Simulation summary

F6KNaSi (space group Pna2_1) was studied in r²SCAN, where its D_calc equals 2.77 g/cm^3 and its cohesion energy equals 4.69 eV per atom.
Within r²SCAN, BeNi2Si (space group P2_1) is found to have a D_calc of 6.42 g/cm^3, an energy above the convex hull of competing phases of -22 meV atom⁻¹, a cohesion energy of 4.96 eV per atom and a density of states at the Fermi level of 0.25 per eV per atom.